ThO2 (Fm-3m)
functional: PET-MAD-S 1.6 (machine-learned potential)
orientation-averaged phonon thermal conductivity at 300 K: 12.69 W/(m K)
average lattice thermal conductivity of the isotopically pure crystal at 300 K: 12.70 W/(m K)
expt.: thermal conductivity = 13 W/(m K) (300 K)

intermetallic Mg₃Cu₂Ag₃ (P-62m), on the lattice of Mg3Pd2Ag3
functional: OFR2
electronic density of states near the Fermi level (within about 0.2 eV): 0.323 states/eV per atom

Pb₂Fe₂OS₂F₂ (I4/mmm), -1% biaxial strain in the (001) plane
functional: HSE06
remark: doubtful
calculated E_g: 1.56 eV

rubidium lithium zinc fluoride (RbLiZnF₆) (P312), on the lattice of RbLiHgF6
functional: LDA+U
remark: doubtful: a missing or small moment may come from starting with too little spin, or none
electronic density of states near the Fermi level (within about 0.2 eV): 2.189 states/eV per atom